Computed values

| crystal | system | method | remark | result |
|---|---|---|---|---|
| bare Cu(111) | reaction [C4H9S]* + TaCl5 → Cl* + [C4H9S]TaCl4 at a full inhibitor layer of butanethiol (bound by BuSH → C4H9S* + ½ H2; 6.1 per nm²), 1.48 nm² cell | r2SCAN+rVV10 | not checked against measurements; the top may be a constrained point on the way into the layer | transition-state energy relative to the separated reactants 3.91 eV |
| amorphous Al2O3 with 7.2 OH per nm² | reaction [C6H6N]* + Ru(tmm)(CO)3 → [C6H6N]Ru(tmm)(CO)2* + CO (Ru(tmm)(CO)3 = tricarbonyl(trimethylenemethane)ruthenium) at a full inhibitor layer of aniline (bound by aniline + OH* → C6H6N* + H2O; 4.5 per nm²), 1.11 nm² cell | rev-vdW-DF2//r2SCAN+rVV10 | not checked against measurements; from a constrained structure, not a true saddle; one patch of a glass that a learned potential made; the slab has a lower form | transition-state energy relative to the separated reactants 6.84 eV; activation energy Ea referenced to the adsorbed state 7.25 eV |
| non-crystalline HfO2 with 6.7 surface OH groups per square nanometer | reaction O-H* + HfCp2Cl2 → O-Hf(C5H5)2Cl* + HCl (HfCp2Cl2 = dichlorobis(cyclopentadienyl)hafnium) at a full inhibitor layer of bis(dimethylamino)dimethylsilane (bound by SiMe2(NMe2)2 + H* → SiC4H12N* + C2H7N; 1.7 per nm²), less one molecule per cell,, simulation cell cross-section 1.19 nm² | optB88-vdW//r2SCAN+rVV10 | not checked against measurements; from a constrained structure, not a true saddle; one patch of a glass that a learned potential made | transition-state energy relative to the separated reactants -0.05 eV; activation energy Ea referenced to the adsorbed state 1.51 eV; inhibitor-induced shift in transition-state energy (inhibited minus uninhibited surface, each at its best site) 0.63 eV |
| non-crystalline SiO2 with 4.1 surface OH groups per square nanometer | reaction O-H* + HfI4 → O-HfI3* + HI at a full inhibitor layer of butylphosphonic acid (bound by BuPO3H2 + OH* → PC4H10O3* + H2O; 3.4 per nm²), less one molecule per cell,, simulation cell cross-section 1.45 nm² | ωB97M-V//r2SCAN+rVV10 | not checked against measurements; an unconfirmed saddle; one patch of a glass that a learned potential made; the slab has a lower form | transition-state energy relative to the separated reactants -1.01 eV; activation energy Ea referenced to the adsorbed state 1.61 eV; inhibitor-induced shift in transition-state energy (inhibited minus uninhibited surface, each at its best site) -0.19 eV |
| bare ruthenium(0001) | reaction [C5H6O2]H* + MoO2Cl2 → [C5H6O2]MoOCl2(OH)* at a full inhibitor layer of acetylacetone (enol) (bound by Hacac → C5H7O2* + ½ H2; 2.5 per nm²), simulation cell cross-section 1.57 nm² | rev-vdW-DF2//r2SCAN+rVV10 | not checked against measurements | transition-state energy relative to the separated reactants -0.75 eV; ΔE_rxn (separated reactants → adsorbed products) -1.93 eV |
| a-Si3N4 with 4.3 NH2/nm² and 4.3 NH/nm² | reaction [CO2]H* + RuO4 → [CO2]ORuO2(OH)* at a full inhibitor layer of HCOOH (bound by HCOOH + NH2* → CHO2* + NH3; 4.3 per nm²), less one molecule per cell,, simulation cell cross-section 1.16 nm² | HSE06-D3(BJ)//r2SCAN+rVV10 | not checked against measurements; its edge-sharing tetrahedra may be unusually reactive; one patch of a glass that a learned potential made; the slab has a lower form | transition-state energy relative to the separated reactants 0.15 eV; activation energy Ea referenced to the adsorbed state 0.76 eV; ΔE_rxn (separated reactants → adsorbed products) -3.06 eV |
| amorphous WO3 with 4.1 OH/nm² (model of the native oxide on W) | reaction O-H* + MoO2Cl2 → O-MoO2Cl* + HCl at a full inhibitor layer of acetic acid (bound by AcOH + OH* → C2H3O2* + H2O; 3.4 per nm²), simulation cell cross-section 1.46 nm² | ωB97M-V//r2SCAN+rVV10 | not checked against measurements; an unconfirmed saddle; one patch of a glass that a learned potential made | transition-state energy relative to the separated reactants 0.50 eV; activation energy Ea referenced to the adsorbed state 1.44 eV; inhibitor-induced shift in transition-state energy (inhibited minus uninhibited surface, each at its best site) 0.71 eV |
| bare W(110) | reaction HfCp(NMe2)3 → Hf(C5H5)(NMe2)2* + NMe2* (HfCp(NMe2)3 = (cyclopentadienyl)tris(dimethylamido)hafnium) at a full inhibitor layer of (dimethylamino)trimethylsilane (bound by SiMe3(NMe2) → SiC5H14N* + ½ H2; 2.0 per nm²), 1.48 nm² cell | r2SCAN+rVV10 | not checked against measurements; from a constrained structure, not a true saddle; the inhibitors move aside, over an unknown barrier | transition-state energy relative to the separated reactants 2.25 eV; activation energy Ea referenced to the adsorbed state 2.93 eV; inhibitor-induced shift in transition-state energy (inhibited minus uninhibited surface, each at its best site) 5.22 eV |
| bare TiN(100) surface | reaction Mo(MeCp)(CO)2(NO) → O* + C8H7MoNO2* (Mo(MeCp)(CO)2(NO) = dicarbonyl(methylcyclopentadienyl)(nitrosyl)molybdenum) at a full inhibitor layer of acetic acid (bound by AcOH → C2H3O2* + ½ H2; 5.6 per nm²), less one molecule per cell,, simulation cell cross-section 1.78 nm² | rev-vdW-DF2//r2SCAN+rVV10 | not checked against measurements | transition-state energy relative to the separated reactants -0.33 eV; inhibitor-induced shift in transition-state energy (inhibited minus uninhibited surface, each at its best site) 1.42 eV |
| bare Mo(110) | reaction Mo(NtBu)2(NMe2)2 → Mo(NtBu)(NMe2)2* + NtBu* (Mo(NtBu)2(NMe2)2 = bis(tert-butylimido)bis(dimethylamido)molybdenum) at a full inhibitor layer of trimethoxy(propyl)silane (bound by Si(nPr)(OMe)3 → SiC5H13O2* + CH2O* + ½ H2; 2.0 per nm²), 1.54 nm² cell | optB88-vdW//r2SCAN+rVV10 | not checked against measurements; from a constrained structure, not a true saddle; its electronic state is in doubt | transition-state energy relative to the separated reactants 5.77 eV; activation energy Ea referenced to the adsorbed state 6.93 eV; inhibitor-induced shift in transition-state energy (inhibited minus uninhibited surface, each at its best site) 9.99 eV |
| Si27C18O45H54 supercell representing low-k OSG (SiCOH) with 2 terminal methyls per 3 Si | reaction Si-O + H2 → Si-H + H-O of one molecule with one Si-O bond, one bond chosen for a low TS, 1.64 Å long, coordination 3 O + 1 C at the attacked Si and 2 Si at the leaving O, angle at that O 127° | r2SCAN+rVV10 | barely checked against measurements; the glass is a bond-switching model; probably about 0.2 eV too low, to judge by coupled cluster on molecules | ETS (vs. free gas + empty glass) 2.43 eV; transition-state energy above the molecule's lowest state beside the bond 2.37 eV |